formula; symmetry; system; method; remark; result
tungsten; #229; ordered substitutional alloy with Te occupying 1/16 of the W sites, neutral W15Te supercell, space group Pm-3m, uniaxial tension along [100], transverse stresses relaxed; r2SCAN meta-GGA; "not checked against measurements; earlier instabilities weren't tested"; "ideal tensile strength (first maximum of the true stress) 24.8 GPa; nominal tensile strain at the stress maximum 15 %; Δσ_ideal/σ_ideal(pure host) -23.3 %"
TiSi2(001) (Strukturbericht C54, clean surface); -; intact adsorbed CF3, adsorbate coverage of 0.64 per nm²; r2SCAN on r2SCAN+rVV10 geometries; "the thin slab distorts; the surface is metastable, as it has a lower form"; Φ (with adsorbate) 3.93 eV
monoclinic hafnium oxide; -; nickel on the hafnium site, defect charge -2, spin moment 2 μB, concentration 1·10²⁰ cm⁻³, RTA solution at T = 300 K, neglecting scattering by free electrons and holes; HSE06 (partly with r2SCAN force constants) + T-matrix and Boltzmann transport; "the same calculation in r2SCAN missed its lab check on dopants that give free carriers; the defect's scattering is probably a little low; leaves out scattering by the defect's spin or reorientation; the host's anharmonic force constants fit less well than usual"; "frequency below which phonons carry 50% of the heat 2.2 THz; phonon mean free path at 50% cumulative thermal conductivity 39 nm"
gallium nitride; -; beryllium–manganese complex (Be_i–Mn_Ga), charge +2, spin 2, about Cs symmetry, nucleus: Be with 3 N at 1.64 to 1.68 Å and 6 Ga at 2.24 to 2.61 Å, part of the defect, 3.84 Å from the atom with the most spin; HSE06 hybrid DFT; -; "principal ⁹Be hyperfine coupling smallest in magnitude -0.92 MHz; principal hyperfine value of Be-9, middle in magnitude -0.94 MHz; principal ⁹Be hyperfine coupling largest in magnitude -1.68 MHz"
bare wurtzite ZnO(10-10); -; ordered monolayer of the phosphonic acid C6H2F5O3P (R-PO(OH)2 → RPO3H* + H*, R = pentafluorophenyl, H* on a surface anion), 3.98 molecules per nm², 2 per cell; rev-vdW-DF2; "this kind of calculation missed its lab check; such changes were mostly too negative; protons moved, so the layer isn't quite the equation's product"; work function change upon coating (vacuum level shift, no band bending) 1.11 eV
amorphous HfOF2 model; -; reaction Hf* + 4 F* + Zn(C2H5)2(g) → Hf vacancy + HfF3(C2H5)(g) + ZnF(C2H5)(g) at a top Hf atom (originally bonded to 6 F), 1.39 nm^2 surface supercell; RPBE//r2SCAN+rVV10; "r2SCAN+rVV10 missed its lab check on which materials etch; one site of one small amorphous model"; ΔE_overall per atom removed 1.79 eV
clean Rh(111) surface; -; "surface Rh atom (bonded to 9 Rh, and to F of the adsorbate; level with the adsorbate-free surface's top heavy atom; one of 5 alike) beside the adsorbed product of the step WF6 → WF5* + F*, adsorbate coverage of 1.01 per nm²"; PBEsol ΔSCF on r2SCAN+rVV10 geometries; "its lab check passed, but had no case like this; the product may have lower forms"; "EB(Rh 3d5/2) (EF = 0, calibrated to one experimental line) 306.86 eV; Rh 3d5/2 relative binding energy (substrate line set to zero) -0.36 eV"
SiH2I2(ads) on Si-terminated t-WSi2(112) (W precoverage = 18.5 nm⁻²); -; cell cross-section 1.24 nm^2; optB88-vdW//rev-vdW-DF2; "the same calculation in rev-vdW-DF2 missed its lab check on clean surfaces; an adsorbed state may be short-lived; it may split as it lands; the layer is metastable; it binds differently on the clean surface"; adsorption energy relative to that on the clean surface (positive = destabilized) -1.45 eV
V_As near the interface of coherently strained In0.5Al0.5As on In0.5Ga0.5As(001); -; 3.7 Å from interface 1 on the In0.5Ga0.5As side, at a site with 2 Ga and 2 In nearest neighbours; HISS; "one site in one model; one charge is only metastable; the same calculation in HSE06 missed its lab check"; "trap energy ET − EV for the +3/+1 transition, with respect to the In0.5Ga0.5As valence band -0.12 eV; trap energy ET − EV for the +2/+1 transition, with respect to the In0.5Ga0.5As valence band -0.41 eV; trap energy ET − EV for the +1/0 transition, with respect to the In0.5Ga0.5As valence band 0.99 eV"
hexagonal ruthenium; #194; interstitial carbon paired with off-centre substitutional chlorine on the ruthenium site, 96-site supercell, C–Cl distance 2.46 Å, no shared host neighbors, C coordinated by 5 Ru and Cl by 3 Ru; RPBE on rescaled r2SCAN geometries; "not checked against measurements; may include binding to the vacancy beside Cl; the interaction reaches far, so further shells and periodic images may matter"; binding energy of the complex (positive if association is favoured) 0.479 eV
hydroxylated (101) face of α-cristobalite SiO2 with 4.9 OH nm⁻² present as single silanols; -; "band of the Hf-O stretch of O bonded to Hf and Si (mixed with the Si-O stretch of O bonded to Hf and Si; one mode per cell) at the reacting site after the step Hf-O-H* + SiMe3(NMe2) → Hf-O-SiMe3* + HNMe2 (earlier: HfCl4 binds at O-H and loses Cl as HCl, then H2O replaces the grafted group's Cl with OH, releasing HCl (three times)), supercell cross-section 1.6 nm²"; rev-vdW-DF2; "another conformer than in r2SCAN+rVV10; the product may have lower forms"; average length of the stretching bonds 1.926 Å
quartz-type germanium dioxide; -; iron at an interstitial site, in the lowest-energy configuration along its migration path; r2SCAN meta-GGA; "a rival form or path lies close; the supercell may bias an open shell's anisotropy; not checked against measurements"; "lowest eigenvalue of the elastic dipole tensor in charge state +2, with the Fermi level at the VBM (positive for lattice expansion) -1.8 eV; intermediate principal value of the elastic dipole tensor (positive = expansive) for charge state +2, Fermi level at the VBM 2.2 eV; largest eigenvalue of the defect force-dipole tensor at charge +2, with the Fermi level at the valence band edge (positive when the defect expands the lattice) 3.0 eV"
silicon; -; sodium–carbon complex (Na_i–C_Si), total magnetic moment 1 μB for q = 0 and 0 μB for q = -1; HISS; "one charge is never the lowest (negative U); the pair isn't bound at some charges; such values missed their lab check"; "relaxation energy in charge state 0, from the equilibrium geometry of charge state -1 0.22 eV; electron–phonon coupling strength (Huang–Rhys factor) in charge state 0, from the geometry of charge state -1 16; effective mode energy in charge state 0, one-dimensional 0/-1 configuration coordinate 13 meV; relaxation energy in charge state -1, from the equilibrium geometry of charge state 0 0.22 eV; electron–phonon coupling strength (Huang–Rhys factor) in charge state -1, from the geometry of charge state 0 15; effective mode energy in charge state -1, one-dimensional 0/-1 configuration coordinate 15 meV"
β-gallium oxide; #12; sulfur–beryllium complex (S_O–Be_Ga), global-minimum configuration found for each charge state; r2SCAN meta-GGA; not checked against measurements; "lowest eigenvalue of the elastic dipole tensor in charge state -1, with the Fermi level at the VBM (positive for lattice expansion) 0.9 eV; intermediate principal value of the elastic dipole tensor (positive = expansive) for charge state -1, Fermi level at the VBM 1.1 eV; largest eigenvalue of the defect force-dipole tensor at charge -1, with the Fermi level at the valence band edge (positive when the defect expands the lattice) 10.9 eV"
orthorhombic palladium monosilicide; #62; freestanding NW (wire axis ∥ [010], D = 0.47 nm), wire stoichiometry Pd2Si2, 4 atoms in the 1D unit cell, temperature 300 K, axial current flow; RPBE on rescaled r2SCAN geometries; "not checked against measurements; gapped, so only thermal carriers conduct and the value is very unsure"; "G_ball 0.787 G₀; specific ballistic conductance Gb/A 0.347 ×10¹⁵ S/m²; ballistic conductance per unit area normalised by its bulk value 0.715; conductivity relative to bulk at the same constant relaxation time 0.605"
isolated Co atom adsorbed on diamond(111) capped by a full monolayer of H, one per top C atom; -; -; rev-vdW-DF2; "the same calculation in r2SCAN+rVV10 missed its lab check on barriers; it may desorb before it hops; it has partly or wholly broken a bond of the surface"; minimum activation energy for surface diffusion by hopping 1.108 eV
hydroxyl-covered anatase TiO2(001) with a terminal OH density of 4.7 × 10¹⁴ cm⁻²; -; "surface Ti atom (bonded to 5 O, and to N of the adsorbate; 1.6 Å below the adsorbate-free surface's top heavy atom) beside intact adsorbed benzotriazole, adsorbate coverage of 0.78 per nm²"; HSE06 ΔSCF on r2SCAN+rVV10 geometries; "its lab check passed, but had no case like this; the real surface's full reconstruction is left out; its calibration, in a metal, may not carry over; less sure for a transition metal in a compound"; Ti 2p3/2 BE (vs. E_vac of the adsorbate-free surface, one-point calibration to experiment) 463.78 eV
bare Ir(111); -; N atom (bonded to 2 C and Ta) of intact adsorbed Ta(NtBu)(NEt2)3, coverage 0.63 per nm²; r2SCAN on r2SCAN+rVV10 geometries; -; "ground-state QTAIM charge of N -1.26 e; final-state Bader charge of N, including the core-hole charge -1.18 e; increase in the adsorbate's Bader electron population with the core hole (an overestimate of the charge transfer) 0.71"
amorphous SiCN:H with a hydrogen content of 21 at.% (simulation cell Si46N32C26H28); -; reaction Si-C + H2 → Si-H + H-C of one molecule with one Si-C bond, single Si–C bond (2.09 Å) selected for a low-lying transition state, with the Si under attack coordinated by 2 N + 2 C and the leaving C coordinated by 1 H + 3 Si, angles to the bond 101°, 111° and 129°, bare site before the molecule approaches; r2SCAN+rVV10; the glass is a bond-switching model; "q_Bader(attacked Si) 2.79 e; Bader effective charge of the departing C atom -1.84 e"
second intermediate in the aqueous cleavage of the Si-Si bond of SiH-Si at a corner of a ten-atom cage cut from silicon and capped with H, as on a (111) face (a cluster model of silicon) by HF2⁻ with NH4⁺; -; "3 further explicit waters, etchant at 1 mol/L, its parts already together, associative path; at this point: with the bond broken and a new group on the center"; ωB97M-V/SMD//B3LYP-D4; -; "Wiberg bond index of the Si–Si bond to the leaving group 0.06; charge of the central Si in Knizia's intrinsic atomic orbital scheme 0.68 e; IAO-derived partial atomic charge on the Si being displaced -0.25 e; Wiberg bond index of the newly formed Si–F bond 0.52"
amorphous In-Ga-Zn-O (In:Ga:Zn = 1:4:1); -; "O atom (bonded to 2 In and 1 Ga; to 2 In and 2 Ga without the defect; 2.75 Å from the defect) at an O vacancy holding two H (charge 0; as two H on metals; the missing O was bonded to 3 Ga; nearest metals Ga at 2.1 Å, Ga at 2.3 Å, Ga at 2.9 Å, Zn at 3.0 Å and Ga at 3.2 Å)"; r2SCAN meta-GGA; "such values missed their lab check; a learned potential made the glass; includes a lasting rearrangement of the glass"; "NQCC C_Q for ¹⁷O 5.02 MHz; asymmetry ηQ of the quadrupole coupling tensor 0.33"
amorphous ternary oxide containing indium and gallium in a mole ratio of 1 to 2; -; "O atom (bonded to 3 Ga; 3.18 Å from the defect) at interstitial H (charge -1; as H on metal; nearest metals Ga at 1.5 Å, Ga at 2.5 Å, Ga at 3.0 Å, Ga at 3.1 Å and Ga at 3.3 Å)"; r2SCAN meta-GGA; "such values missed their lab check; a learned potential made the glass; usually not the lowest form at this charge"; "NQCC C_Q for ¹⁷O 5.61 MHz; asymmetry ηQ of the quadrupole coupling tensor 0.53"
amorphous InGaZnO4 with 6.9 OH per nm²; -; band of the O-H stretch of weakly hydrogen-bonded OH bonded to Ga and In (one mode per cell) at the reacting site after the step O-H* + O-SiMe2(NMe2)* → (O)2SiMe2* + HNMe2 (earlier: SiMe2(NMe2)2 binds at O-H and loses NMe2 as HNMe2), 1.2 nm² cell; DFT (PBEsol); "not checked against measurements; one small patch, and a learned potential made the glass; the product may have lower forms"; IR intensity per cell with the field normal to the surface 29 km/mol
V_O–F complex near the a-HfO2/a-SiO2 interface; -; depth in a-SiO2 = 1.5 Å, relative to interface 1; TASK; "one site in one model; the same calculation in HSE06 missed its lab check"; (+1/-1) charge transition level above the VBM of amorphous HfO2 4.35 eV
C-type yttrium oxide; -; zinc on the yttrium site, charge 0, spin 1/2, on the Y site with 6 O at a mean 2.28 Å, about C1 symmetry, nucleus: Zn with 4 O at 2.00 to 2.21 Å, part of the defect, 2.86 Å from the atom with the most spin; HSE06 hybrid DFT; a lower, rearranged state exists; "atomic spin population (Voronoi partitioning) -0.003 electrons; site-projected net spin of s character (PAW sphere) -0.003 electrons; l = 1 component of the spin population in the atom's PAW sphere -0.003 electrons; d-projected spin magnetization within the atom's PAW sphere 0.005 electrons"
amorphous TiSi2O6 with one added Rh atom; -; charge 0 e, most stable site in each amorphous cell, cell-averaged; PBEsol on r2SCAN geometries; "not checked against measurements; a learned potential made the glass"; "solution energy relative to bulk Rh 2.99 eV; solution energy with a gas-phase Rh atom as reference -3.68 eV"
amorphous SiO_x (x = 1.5) in a supercell of composition Si44O66; -; reaction Si-Si + H2 → Si-H + H-Si of one molecule with one Si-Si bond, typical single bond, r = 2.34 Å, attacked Si (2 O, 2 Si), leaving Si (4 Si, at 96°, 97° and 104° to the bond); r2SCAN+rVV10; "this method missed its lab check on reaction energies; the glass is a bond-switching model"; "reaction free energy ΔG (T = 25 °C, p = 1 bar for each gas) 0.99 eV; reaction free energy ΔG (T = 400 °C, p = 1 bar for each gas) 1.48 eV; reaction free energy ΔG (T = 900 °C, p = 1 bar for each gas) 2.14 eV"
amorphous Ga-Zn oxide (Ga:Zn = 1:1); -; O atom (bonded to 2 Ga and 2 Zn at 1.89 to 2.28 Å) (the lower in coupling of 2 such), defect-free, quenched sample 4; LAK on r2SCAN geometries; "such values missed their lab check; a learned potential made the glass; the sign means little, as η is near 1"; NQCC C_Q for ¹⁷O 2.84 MHz
tetragonal TaTiN2; #141; manganese at an interstitial site, ordered alloy; r2SCAN meta-GGA; not checked against measurements; solution energy of Mn relative to bulk Mn 5.81 eV
CCHCHO + O → CCHCO + OH reaction with all species adsorbed on Pt(111); -; -; harmonic transition-state theory on optB88-vdW//rev-vdW-DF2; the same calculation in rev-vdW-DF2 missed its lab check on barriers; "common logarithm of the rate constant of the forward reaction in s⁻¹ per site, at 200 °C and unit coverages -0.4; common logarithm of the rate constant of the forward reaction in s⁻¹ per site, at 300 °C and unit coverages 2.0; common logarithm of the rate constant of the forward reaction in s⁻¹ per site, at 400 °C and unit coverages 3.7; log10(k_rev/s⁻¹) at 300 °C, per site at unit coverages -1.2"
amorphous ternary oxide containing indium and zinc in a mole ratio of 5 to 1; -; "O atom (bonded to 4 In; 3.15 Å from the defect) at interstitial H (charge +1; as a hydroxyl; nearest metals In at 2.6 Å, In at 2.8 Å, In at 2.9 Å, In at 2.9 Å and In at 3.1 Å)"; r2SCAN meta-GGA; "not checked against measurements; a learned potential made the glass; without the cell's charged background, about 0.2 eV higher per unit of positive charge; with the core hole its sign may differ"; "initial-state O 1s core-level binding energy shift relative to the O average in the defect-free film 0.19 eV; defect-induced initial-state shift in the O 1s binding energy of the same atom 0.11 eV"
amorphous ternary oxide containing indium and gallium in a mole ratio of 1 to 1; -; "O atom (bonded to 2 In and 2 Ga; 2.88 Å from the defect) at an O vacancy (charge +2; the missing O was bonded to 3 Ga; nearest metals Ga at 2.0 Å, Ga at 2.2 Å, Ga at 2.3 Å, Ga at 3.2 Å and In at 3.5 Å)"; HSE06 on r2SCAN geometries; "such values missed their lab check; a learned potential made the glass"; NQCC C_Q for ¹⁷O 3.50 MHz